r2SCAN predicts that AuLi2H2 (I4/mmm) has a density of 6.53 g/cm³, a cohesive energy of 2.57 eV/atom and a states at Fermi level of 0.181 per eV per atom.
r2SCAN gives Li3NaCsCl5 (Pm) (remark: without LO-TO splitting) a highest zone-center phonon frequency of 410 cm⁻¹.